First-principles data

We ran PBEsol ΔSCF on r²SCAN+rVV10 geometries on a C atom (in C2H7NSi; bonded to 3 H and N; one of 2 alike) of the adsorbed product of the step O-H* + O-SiH(NMe2)2* → (O)2SiH(NMe2)* + HNMe2 (earlier: SiH(NMe2)3 binds at O-H and loses NMe2 as HNMe2) on α-Al2O3 (0001) (hydroxylated, bridging OH: 15.3 nm⁻²) (coverage = 0.73/nm2) (remark: not checked against measurements; the product may have lower forms) and found that its C 1s core-level shift relative to C bonded to 3 H and N in gas-phase SiH(NMe2)3 is -1.39 eV.

We ran optB88-vdW on rev-vdW-DF2 geometries on an ordered monolayer of the carboxylic acid C9H18O2 (R-COOH → RCOO* + ½ H2, R = octyl) on bare Ni(111) surface (remark: this kind of calculation missed its lab check) and found that its surface coverage that minimizes the energy per molecule (out of 3.85, 4.81 and 5.5) is 4.81 molecules/nm².

We ran r2SCAN on an O atom (bonded to 1 In, 1 Ga and 1 Zn; 3.36 Å from the defect) at interstitial H (charge +1; as a hydroxyl; nearest metals Ga at 2.3 Å, In at 2.8 Å, Ga at 3.0 Å, Zn at 3.1 Å and Ga at 3.2 Å) in amorphous oxide with a metal composition of In:Ga:Zn = 1:4:1 (remark: not checked against measurements; a learned potential made the glass; includes a lasting rearrangement of the glass; without the cell's charged background, about 0.2 eV higher per unit of positive charge; with the core hole its sign may differ) and found that its initial-state O 1s core-level shift (CLS) from the mean O binding energy in the defect-free film is -0.57 eV and its initial-state O 1s core-level binding energy shift relative to the same atom in the defect-free structure is -0.01 eV.

We ran r2SCAN on Cr on Ga's site in zinc-blende GaSb (space group F-43m) (net spin 3 μB at charge 0 and 4 μB at charge -1) (remark: may be a broken-symmetry spin state; this method missed its lab check) and found that its E(0/-) - E_VBM is 0.29 eV and its E_CBM - E(0/-) is 0.13 eV.

We ran PBEsol on the band of the O-H stretch of hydrogen-bonded OH bonded to Ga and In (one mode per cell) at the reacting site before the step O-GaMe2* + H2O → O-GaMe(OH)* + CH4 (earlier: GaMe3 binds at O-H and loses Me as CH4) on a-InGaZnO4 surface at a coverage of 6.9 OH/nm² (cell area 1.2 nm²) (remark: not checked against measurements; one small patch, and a learned potential made the glass; noisy force constants; rough, from few k-points) and found that its IR intensity per cell summed over both in-plane directions is 1700 km/mol.

We ran r²SCAN+rVV10 on EtSH adsorbed on AlN(10-10), with one NH2 on each top Al and one H on each top N (intact molecule, surface coverage 1.08 nm^-2) and found that its shortest hydrogen bond donated by the adsorbate's S-H group, H···N distance is 2.20 Å and its maximum adsorption-induced S–H bond length change is 0.015 Å.

We ran r²SCAN+rVV10 on a Ta atom (bonded to 5 Cl, and to N and 2 Ta of the surface) of intact adsorbed TaCl5 on bare cubic TaN(100), distorted (coverage 0.65 per nm²) (remark: the thin slab distorts; the surface is metastable, as it has a lower form) and found that its shortest Ta–Cl bond length is 2.41 Å, its d_max(Ta–Cl) is 2.51 Å, its Ta–N bond length to the surface is 2.22 Å, its d(Ta_ads–Ta_surf) is 2.83 Å and its Δz above the uppermost heavy atom of the adsorbate-free surface is 1.6 Å.

We ran r²SCAN molecular dynamics on one impact of a neutral 35 eV Ar atom on free monolayer of h-BN (incident along the normal, aimed at a point 0.1 Å from the highest B atom, on a line that passes 0.10 Å from B at the top and 1.38 Å from N at the top, slab at 0 K) (remark: one trajectory, not a mean) and found that its kinetic energy of the remaining atoms at the end of the simulation (275 fs) is 15.54 eV, its change in potential energy ΔU at the end of the trajectory, t = 275 fs is 10.91 eV and its energy transferred to the surrounding solid, modelled by damping, over the full 275 fs trajectory is 7.46 eV.

When an In atom (bonded to 6 O; to 5 O without the defect; 3.57 Å from the defect) at an O vacancy with one H 2.7 Å away (charge -1; as H on metal; the missing O was bonded to 1 In, 1 Ga and 1 Zn; the metals nearest to the vacant site are Ga at 1.6 Å, Zn at 1.7 Å, In at 2.3 Å, Zn at 3.2 Å and Zn at 3.7 Å) in amorphous oxide with a metal composition of In:Ga:Zn = 5:1:6 is calculated with r2SCAN (remark: such values missed their lab check, which had only other elements; a learned potential made the glass; it may ionize in a larger cell; metals trap two of the electrons, and in HSE06 such forms are almost never as stable as charge +1), the ¹¹⁵In nuclear quadrupole coupling constant (C_Q) is 328 MHz and the electric-field-gradient (EFG) asymmetry η is 0.44.

When a surface Ti atom (bonded to 5 O, and to N of the adsorbate; 0.6 Å below the adsorbate-free surface's top heavy atom) beside intact adsorbed SiMe3(NMe2) on clean (101) face of TiO2 in the anatase structure (coverage = 0.86/nm2) is calculated with r²SCAN ΔSCF on r²SCAN+rVV10 geometries (remark: its lab check passed, but had no case like this; less sure, as electrons probably drifted into a level that the hole pulls down; less sure for a transition metal in a compound), the Ti 2p3/2 binding energy shift relative to the substrate peak is -0.06 eV and the final-state (screening) contribution to the Ti 2p3/2 binding energy shift from the substrate line is 0.01 eV.

When a 5-atom copper cluster adsorbed on the hydrogen-passivated Si0.5Ge0.5(100)-(2×1) surface (one H on every dimer atom) is calculated with r²SCAN+rVV10 (remark: this method missed its lab check; reactions weren't searched for, so a lower one may exist), the ΔE (surface-bond-breaking vs lowest-energy intact configuration) is -1.91 eV.

We ran HSE06 on r²SCAN geometries on an O atom (bonded to 2 Ga and 1 Zn at 1.84 to 2.01 Å) in amorphous GaZnO_x (Ga/Zn = 2/1) (defect-free quenched configuration #7) (remark: such values missed their lab check; a learned potential made the glass) and found that its ¹⁷O QCC (C_Q) is 5.73 MHz.

We ran r2SCAN on a Zn atom (bonded to 4 O; to 5 O without the defect; 2.41 Å from the defect) at an O vacancy (charge +2; the missing O was bonded to 1 Ga and 2 Zn; nearest metals Zn at 2.3 Å, Zn at 2.4 Å, Ga at 2.5 Å, Zn at 2.9 Å and Ga at 3.0 Å) in amorphous In-Ga-Zn oxide (In:Ga:Zn = 1:3:6) (remark: not checked against measurements; a learned potential made the glass; without the cell's charged background, about 0.2 eV higher per unit of positive charge; with the core hole its sign may differ) and found that its initial-state Zn 1s core-level shift (CLS) from the mean Zn binding energy in the defect-free film is 0.18 eV and its initial-state Zn 1s core-level binding energy shift relative to the same atom in the defect-free structure is 0.62 eV.

We ran transition-state theory on ωB97M-V//r²SCAN+rVV10 on the reaction O-H* + AlMe2(OiPr) → O-AlMe(OiPr)* + CH4 (first ligand exchange) on monoclinic ZrO2(-111), hydroxylated with 2.3 nm⁻² terminal OH, 2.3 nm⁻² bridging OH and 2.3 nm⁻² H2O (1.33 nm² surface cell) (remark: r2SCAN+rVV10 missed its lab check on barriers; other bonds change too) and found that its log10 of the rate constant in s⁻¹ from the adsorbed state at 100 °C is 4.1, its log10 of the rate constant in s⁻¹ from the adsorbed state at 200 °C is 6.0, its log10 of the rate constant in s⁻¹ from the adsorbed state at 300 °C is 7.2 and its log10 of the rate constant in s⁻¹ from the adsorbed state at 400 °C is 8.0.

We ran LC-ωPBE-D3(BJ)/SMD//B3LYP-D4 on the aqueous reaction of the OH⁻ ion with GeF3-NH2 (a model cluster for the oxidised surface of germanium nitride) that breaks the Ge–N bond (extra explicit waters: 3, etchant: 1 M, mechanism: associative) (remark: this method missed its lab check; the change with temperature is unreliable) and found that its log10(k_Eyring/s⁻¹) per bond at 80 °C with 1 mol/L etchant is 5.0.

When the reaction Hf* + 4 F* + 4 Ga(NMe2)3(g) → Hf vacancy + Hf(NMe2)4(g) + 4 GaF(NMe2)2(g) at a top Hf atom (originally bonded to 6 F) on amorphous HfOF2 (1.39 nm² surface cell) is calculated with ωB97M-V//r²SCAN+rVV10 (remark: r2SCAN+rVV10 missed its lab check on which materials etch; one site of one small amorphous model), the ΔE_overall per atom removed is 4.99 eV.

When an O vacancy with 2 N in place of 2 O beside it near the interface of orthorhombic Hf0.5Zr0.5O2(100) on amorphous SiO2 (d = 0.3 Å from interface 1, in the o-Hf0.5Zr0.5O2 region) is calculated with HSE06 (remark: one site in one model; a metastable level; includes a wider rearrangement of the stack; this method missed its lab check), the thermodynamic transition level (+3/+2) with respect to the valence band maximum of orthorhombic Hf0.5Zr0.5O2 is 1.95 eV.

We ran r²SCAN ΔSCF on r²SCAN+rVV10 geometries on an O atom (bonded to C; O-C 1.14 Å) of intact adsorbed Mo(CO)6 on bare hexagonal La2O3(0001) (coverage 0.83 per nm²) (remark: not checked against measurements; a bond of the surface opens; a little less sure, as it converged slowly) and found that its shift in O 1s binding energy from O bonded to C in gaseous hexacarbonylmolybdenum is -1.71 eV and its final-state (screening) part of the O 1s shift (relative to O bonded to C in gaseous hexacarbonylmolybdenum) is -0.93 eV.

When layered hexagonal phase of GaN with an iron cation fraction of 8.33%, constrained to stay flat (fully relaxed, single Ga44Fe4N48 SQS) is calculated with LDA (remark: not checked against measurements), the unit-cell parameter a is 3.285 Å and the lattice constant c is 4.651 Å.

When an O vacancy near the interface of SiO2 on Si0.5Ge0.5(001) strained to Si (2.0 Å into the amorphous SiO2 from interface 1, total charge +1, reaction: among the atoms of Si-H-Si, a step that breaks Si-H and forms Si-Si and O-H) is calculated with HISS (remark: one path at one site in one model; the products have a lower arrangement; not checked against measurements), the energy change of the reaction (products minus reactants) is 1.13 eV.

When the band of the bend of OH bonded to Si (the highest in wavenumber of 3 such; one mode per cell) at the reacting site after the step O-H* + SiPh(OMe)3 → O-SiPh(OMe)2* + MeOH on (101) surface of α-cristobalite SiO2 with 4.9 Q³ silanols/nm² (cell area 1.6 nm²) is calculated with rev-vdW-DF2 (remark: such values missed their lab check in r2SCAN+rVV10; the product may have lower forms), the harmonic frequency is 1033 cm^-1.

We ran ωB97M-V/SMD//B3LYP-D4 on the aqueous cleavage of the Si-N bond of Si(CH3)(OH)2-NHSiH3 (a cluster model of SiCN) by H2PO4⁻ (3 further explicit waters, etchant at 1 mol/L, associative path) (remark: this method missed its lab check; the change with temperature is unreliable; ωB97M-V's Si-N barriers are far below those from measured etch rates) and found that its Gibbs free energy barrier at 80 °C (largest rise from the reactants or any preceding minimum) is 76.5 kJ/mol, its log10(k_Eyring/s⁻¹) per bond at 80 °C with 1 mol/L etchant is 1.5, its Gibbs free energy barrier at 160 °C (largest rise from the reactants or any preceding minimum) is 94.5 kJ/mol and its log10(k_Eyring/s⁻¹) per bond at 160 °C with 1 mol/L etchant is 1.6.

When an ordered monolayer of the alcohol C10H5F17O (R-OH → RO* + ½ H2, R = 1H,1H,2H,2H-perfluorodecyl) on bare Al(111) (2.9 molecules per nm², 1 per cell) is calculated with r²SCAN+rVV10 on rev-vdW-DF2 geometries (remark: not checked against measurements; a thicker slab binds a little more weakly), the energy change per molecule on reaction of the gas with the uncoated surface (negative if energy is released) is -1.77 eV.

When the band of the antisymmetric Hf-N stretch of N bonded to two C and Hf (mixed with the rock of CH3 bonded to N; symmetric N-C stretch of CH3 bonded to N; 2 modes per cell) at the reacting site after the step Ge-H* + Hf(NMe2)4 → Ge-Hf(NMe2)3* + HNMe2 on Ge(111), with one H on each top Ge atom (1.2 nm² cell) is calculated with PBEsol (remark: not checked against measurements; the product may have lower forms), the infrared intensity I⊥ (per cell, field perpendicular to the surface plane) is 0.0 km/mol.